Simulation summary

We ran PBEsol on Fr2MoCuI6 (Fm-3m) (remark: not the ground state) and found that its bulk modulus is 28 GPa.
We ran HSE06+D3(BJ) on HfSnS2Te2 (P3m1) (+1% uniaxial strain along [11-20]) and found that its computed band gap is 0.00 eV.